According to WC, the (001) surface of AuAsTe in C2/m (11.8 Å film) (remark: doubtful) has a density of states within about 0.2 eV of the Fermi level of 0.354 states/eV per atom.
According to r2SCAN, a (10$\bar{1}$0)-oriented Co1 Ir1 Ta1 surface in P6$_{3}$/mmc, no. 194 (14.6 Å film) has a density of states within about 0.2 eV of the Fermi level of 0.695 states/eV per atom.
At the r2SCAN level, a (110)-oriented Ga3 Ir2 Pd1 surface in P4/mmm, no. 123 (10.3 Å film) shows a density of states within about 0.2 eV of the Fermi level of 0.364 states/eV per atom.
At the HSE06 level, a (10$\bar{1}$0)-oriented As2 Hf6 V1 surface in P$\bar{6}$2m, no. 189 (19.1 Å film) shows a density of states within about 0.2 eV of the Fermi level of 0.528 states/eV per atom.
At the r2SCAN+SOC level, a (110)-oriented Al2 Ir1 Rh1 surface in Fm$\bar{3}$m, no. 225 (6.3 Å film) (remark: doubtful) shows a density of states within about 0.2 eV of the Fermi level of 0.447 states/eV per atom.
At the PBEsol level, Al1 Cu4 Pt3 in R3m, no. 160 shows a density of states within about 0.2 eV of the Fermi level of 0.517 states/eV per atom, a shear modulus (Hill average) of 69.21 GPa, a Young's modulus (Hill average) of 185.7 GPa, an elastic constant C11 of 319.3 GPa, an elastic constant C12 of 141.7 GPa and an elastic constant C13 of 132.9 GPa.
At the HSE12s level, a (11$\bar{2}$0)-oriented Co1 Cu1 Sn2 surface in P$\bar{6}$m2, no. 187 (8.0 Å film) shows a density of states within about 0.2 eV of the Fermi level of 0.416 states/eV per atom, a spin polarisation near the Fermi level of 1.45 % and a largest spin moment on one atom of 2.001 μB.
According to WC, a (111)-oriented bcc strontium surface (13.5 Å film) has a density of states within about 0.2 eV of the Fermi level of 0.847 states/eV per atom.
According to HSE12s, a (101)-oriented As1 F1 La1 Rh1 surface in P4/nmm, no. 129 (10.9 Å film) has a density of states within about 0.2 eV of the Fermi level of 0.243 states/eV per atom.
According to r2SCAN, Al5 Cu3 in C2/m, no. 12 has a density of states within about 0.2 eV of the Fermi level of 0.310 states/eV per atom.
At the PBEsol level, a (11$\bar{2}$0)-oriented Au1 Pd2 Pt1 surface in C2/m, no. 12 (5.6 Å film) shows a density of states within about 0.2 eV of the Fermi level of 1.712 states/eV per atom.
At the r2SCAN level, a thin (101)-oriented layer of C2 N1 Zr6 (about 10 Å thick ({301} on the underlying tetragonal axes)) shows a density of states within about 0.2 eV of the Fermi level of 0.673 states/eV per atom.